formula	case	method	remark	enthalpy at 298 K relative to the separated reactants [kJ/mol]
product complex of the gas-phase abstraction Rh(acac)(cod) + OH → Rh(cyclo[CH2CH2CHCHCH2CHCHCH])(acac) + H2O	doublet; acac: acetylacetonate, cod: 1,5-cyclooctadiene	r²SCAN-D4//ωB97X-D3(BJ)	not checked against measurements	-122.0